crystal; symmetry; method; theoretical band-gap energy [eV]; observed
Ni2PdPt3Sb6; R-3; HISS; 0.00; -
zincblende AlSb; -; r2SCAN; 1.49; band gap = 1.6 eV (sphalerite, 298 K)
HfNbRuN3; P312; HISS; 0.00; -
Cd3PBrI2; Pm; DSH; 2.86; -